First-principles data

| formula | space group | case | theory | remark | substitution energy [eV] |
|---|---|---|---|---|---|
| Co6CaAs4 | P-6m2 | Pd_Co defect (11-fold site), 1 of 18 replaced | r²SCAN+rVV10 | doubtful: the cells may be in different spin or electronic states, so their differences needn't come from the stated change | -0.12 |
| Sn2TiO4 | P42/mbc | Rh substituting for Ti, 1 in 4 | DFT (LDA) | doubtful: it includes the strain energy of another functional's geometry | 6.92 |
| Cu3Au-type Cu3Pd | - | Cr_Pd defect, 1 of 8 replaced | SCAN+rVV10 | doubtful: it includes the strain energy of another functional's geometry | 1.11 |
| Co2CaP2 | P3221 | Rh_Co defect (site 2 of 2), 1 of 12 replaced | MACE-MPA-0 (machine-learned potential) | - | -0.27 |
| HfPdSi | Pnma | Ta substituting for Hf, 1 in 16 | SG4 | doubtful: it includes the strain energy of another functional's geometry | 1.11 |
| ordered Ba0.5Sr0.5Cl2 | R-3m | I_Cl defect (10-fold site), 1 of 16 replaced | DFT-PBEsol | - | 1.33 |
| RuZr2Sr3O9 | P4/mmm | Ca_Sr defect (site 1 of 2), 1 of 6 replaced | DFT-PBEsol | - | 0.63 |
| AlB2-type magnesium diboride | P6/mmm | Na_Mg defect, 1 of 8 replaced | PET-OMAD-S (machine-learned potential) | - | 1.75 |